Task: estimate the DFT-PBE result for TaGe (P6_3/mmc, no. 194).
Answer: density of states within about 0.2 eV of the Fermi energy 0.841 states/eV per atom and avg. Fermi velocity vF 4.084 10⁵ m/s

Task: estimate the optB88-vdW result for hexagonal molybdenum phosphide (+1.6% strain along the [0001] axis, no transverse cell relaxation).
Answer: density of states within about 0.2 eV of the Fermi energy 0.413 states/eV per atom, avg. Fermi velocity vF 5.912 10⁵ m/s, total energy per atom referenced to zero strain 5.582 meV atom⁻¹ and σ_uniaxial (tensile > 0) 7.210 GPa

Task: estimate the DFT (LDA) result for cubic tantalum carbide.
Answer: density of states within about 0.2 eV of the Fermi energy 0.324 states/eV per atom and avg. Fermi velocity vF 9.342 10⁵ m/s

Q: What does DFT (LDA) give for NiPtGe3 (P3m1, no. 156)?
A: The density of states within about 0.2 eV of the Fermi energy is 0.477 states/eV per atom.

Q: What does LAK give for PbAu2CO (Amm2, no. 38) (remark: doubtful)?
A: The density of states within about 0.2 eV of the Fermi energy is 0.287 states/eV per atom.

Q: What does DFT (LDA) give for Ni3Ga2Sn2 (Cm) (+2% uniaxial strain along [100])?
A: The density of states within about 0.2 eV of the Fermi energy is 0.445 states/eV per atom, the total energy per atom referenced to zero strain is 1.924 meV atom⁻¹ and the σ_uniaxial (tensile > 0) is 2.307 GPa.

Task: estimate the PBEsol+D3 result for simple cubic arsenic.
Answer: density of states within about 0.2 eV of the Fermi energy 0.437 states/eV per atom

Q: What does r2SCAN+rVV10 give for tin ditelluride (P6_3mc, no. 186)?
A: The density of states within about 0.2 eV of the Fermi energy is 0.425 states/eV per atom.